DFT results

1. zinc-blende AlP (F-43m), -3% biaxial strain in the (110) plane, other dimensions held: GFN1-xTB (tight binding) lowest zone-center optical phonon frequency (negative if imaginary) 404.9 cm^-1
2. Hf2PtNiSn2 (R3m, #160): MACE-MPA-0 (machine-learned potential) lowest zone-center optical phonon frequency (negative if imaginary) 82.30 cm^-1
3. Cd2ZnSeTe2 (P3m1, #156): Stillinger-Weber (force field) lowest zone-center optical phonon frequency (negative if imaginary) 47.43 cm^-1
4. Ca2TiCrO6 (P4/mmm): PET-OMat-S (machine-learned potential) lowest zone-center optical phonon frequency (negative if imaginary) -181.1 cm^-1
5. BiSbSTe2 (R3m, #160): SevenNet-0+D3(BJ) (machine-learned potential) lowest zone-center optical phonon frequency (negative if imaginary) 35.98 cm^-1
6. hcp nickel (P6_3/mmc, #194), +1.6% [1-100] uniaxial strain: MEAM (force field) lowest zone-center optical phonon frequency (negative if imaginary) 157.3 cm^-1
7. Li2TiMoO6 (R-3, #148): SevenNet-l3i5 (machine-learned potential) lowest zone-center optical phonon frequency (negative if imaginary) -198.5 cm^-1
8. wurtzite cadmium(II) selenide (P6_3mc, #186): r2SCAN lowest zone-center optical phonon frequency (negative if imaginary) 33.93 cm^-1
9. Ag3Sn (Pm-3m, #221): PBE lowest zone-center optical phonon frequency (negative if imaginary) 79.16 cm^-1
10. Ta3Cu (Pm-3m, #221): EAM (force field) lowest zone-center optical phonon frequency (negative if imaginary) 114.5 cm^-1
11. h-TiAl2, +0.75% [001] uniaxial strain: PBE lowest zone-center optical phonon frequency (negative if imaginary) 215.8 cm^-1
12. cadmium silicon diarsenide (I-42d, #122), constrained to the ZnSiAs2 lattice: PBE lowest zone-center optical phonon frequency (negative if imaginary) 27.04 cm^-1